W5Nb3 (Im-3m) | vdW-DF2 (remark: without LO-TO splitting) | highest zone-center phonon frequency: 240 cm⁻¹
AlIrHfSr (F-43m) | PBEsol (remark: without LO-TO splitting) | highest zone-center phonon frequency: 268 cm⁻¹
Nb3ZrC4 (Pm-3m) | LDA (remark: without LO-TO splitting) | highest zone-center phonon frequency: 663 cm⁻¹
ordered Cd0.4Zn0.6S0.6Se0.4 (R3m) | Hartree-Fock (remark: without LO-TO splitting) | highest zone-center phonon frequency: 331 cm⁻¹
A15 AuTa3, uniaxial strain ∥ [001]: +1% | HSE12s (remark: without LO-TO splitting) | highest zone-center phonon frequency: 252 cm⁻¹
Sc2AsTe (P63/mmc), -2% (0001) biaxial strain | r2SCAN (remark: without LO-TO splitting) | highest zone-center phonon frequency: 270 cm⁻¹
Pt3SrP (P4mm) | PET-MAD-S 1.6 (machine-learned potential) (remark: without LO-TO splitting) | highest zone-center phonon frequency: 388 cm⁻¹
ordered Al1.5Ga0.5SbBi (Fmm2), [010] axis strained by -3%, remaining dimensions unchanged | PET-OMat-S (machine-learned potential) (remark: without LO-TO splitting) | highest zone-center phonon frequency: 315 cm⁻¹
SrMg2H6 (P4/mmm), at 12 GPa | N12 (remark: without LO-TO splitting) | highest zone-center phonon frequency: 2302 cm⁻¹
NbN2F4 (P-1) | HSE06+D3(BJ) (remark: without LO-TO splitting) | highest zone-center phonon frequency: 2476 cm⁻¹
W5Nb2 (R-3m), +0.5% (0001) biaxial strain | PET-MAD-S 1.6 (machine-learned potential) (remark: without LO-TO splitting) | highest zone-center phonon frequency: 206 cm⁻¹
CaYC4 (Cmmm), +3% uniaxial strain along [001] | N12 (remark: without LO-TO splitting) | highest zone-center phonon frequency: 1836 cm⁻¹